Calculated properties

When the hexagonal MoP(11-20) surface (film thickness 8.1 Å) is calculated with DFT (PBE), the workfunction is 4.5 eV.

We ran DFT (PBEsol) on ordered Cs1.5K4.5ZnSe4 [Cm, No. 8] (remark: doubtful: it includes the strain energy of another functional's geometry) and found that its ΔE_mix vs. P63mc K6ZnSe4 and P63mc Cs6ZnSe4 is 14.83 meV per atom.

We ran HSE06@PBE on a sheet of ordered InOCl0.5Br0.5 [Pmm2, No. 25] (layer number N = 1) and found that its calculated bandgap energy is 3.4 eV.

When a sheet of ordered InTe0.75S0.25 is calculated with revPBE+D3(BJ) (remark: doubtful), the IP is 5.1 eV.

We ran PET-OMat-S (machine-learned potential) on the GeSiCSn(11-20) surface [P3m1, No. 156] (film thickness 7.5 Å) and found that its surface formation energy is 0.8 J/m^2.

We ran HSE06@PBE on the (110) surface plane of indium gallium phosphide InGa2P3 [Cmc2_1, No. 36] (film thickness 3.9 Å) and found that its calculated bandgap energy is 2.9 eV.

When the ordered TiGe0.5Si1.5(100) surface [C2, No. 5] (film thickness 8.5 Å) is calculated with DFT (PBEsol), the workfunction is 4.3 eV.

When the (0001) surface plane of scandium indium oxide ScInO3 [R-3, No. 148] (film thickness 19.1 Å) is calculated with SCAN, the electron affinity χ is 3.0 eV.

When NbC (Fm-3m) is measured, the mean surface energy is 2.35 J/m². We ran DFT (PBE) on the (001) surface of rock-salt NbC [Fm-3m] (11.1 Å film) (remark: doubtful: it includes the strain energy of another functional's geometry) and found that its surface formation energy is 1.3 J/m^2.

When a N substitutional on C (N_C) (next to 6 Mo) in ordered Ta0.5Nb0.5MoC [P3m1, No. 156] (x_N = 25%) is calculated with DFT (r2SCAN), the near-Fermi-level density of states (DOS, window half-width ≈ 0.4 eV) is 0.451 states/eV per atom.

We ran DFT (PBE) on the (111) surface plane of cubic diamond (C) (H-terminated 10.3 Å slab) and found that its electron affinity χ is 0.8 eV.

When SnSi2Ge3 [Imm2] is calculated with DFT (PBE) (remark: doubtful: the gap is so narrow that the bands may be inverted), the orientationally averaged effective hole mass (harmonic average) is 0.047 m0.

We ran hybrid DFT (HSE06) on the NaCl-type NaH(110) surface (film thickness 11.9 Å) and found that its electron affinity χ is 1.1 eV.

When a neutral Re monovacancy (V_Re) in intermetallic TaRe [Cmmm, No. 65] (periodic cell with 32 atoms) is calculated with DFT (PBE), the near-Fermi-level density of states (DOS, window half-width ≈ 0.4 eV) is 0.536 states/eV per atom.

When the niobium molybdenum nitride NbMoN2 [P3m1, No. 156] is calculated with DFT (PBE), the bulk elastic modulus is 327 GPa.

We ran DFT (PBE) on the intermetallic Mg2Zn(001) surface [C2/c, No. 15] (film thickness 12.4 Å) and found that its surface formation energy is 0.6 J/m^2.

When the beta′-CuZn(110) surface (film thickness 12.4 Å) is calculated with DFT (PBEsol), the workfunction is 4.8 eV.

When the (100) surface plane of palladium gallium antimonide Pd2GaSb [Pmn2_1, No. 31] (film thickness 3.7 Å) is calculated with DFT (PBE) (remark: doubtful: it includes the strain energy of another functional's geometry), the surface formation energy is 0.9 J/m^2.

When the titanium zinc telluride TiZnTe4 [P2/m, No. 10] is calculated with DFT-LDA (remark: doubtful: it includes the strain energy of another functional's geometry), the formation energy from the elements is -0.3 eV/atom.

We ran DFT (PBE) on the ordered Hg0.25Mg0.75S0.75Se0.25(11-20) surface [P3m1, No. 156] (film thickness 8.3 Å) and found that its surface formation energy is 0.4 J/m^2.

We ran HSEsol on a Ga substitutional on Si (Ga_Si) in β-Si3N4 [P6_3/m, No. 176] (sublattice concentration 1/12) (remark: doubtful) and found that its net spin magnetisation per cell is 0.500 μB and its largest local magnetic moment (spin contribution) is 0.239 μB.

When a sheet of MoSeTe [Pmma] (1 layer) is calculated with PBE+D3(BJ), the electron effective mass m* is 0.62 m0.

We ran SevenNet-l3i5 (machine-learned potential) on the tantalum selenide TaSe2 [P6_3/mmc, No. 194] (remark: doubtful: it includes the strain energy of another functional's geometry) and found that its formation energy from the elements is -0.8 eV/atom.

When bulk CaF2 (Fm-3m) is measured, the band gap is 12.0 eV (298 K). We ran HSE06@PBE on the (010) surface of CaF2 [Pnma] (5.3 Å film) and found that its calculated bandgap energy is 9.0 eV.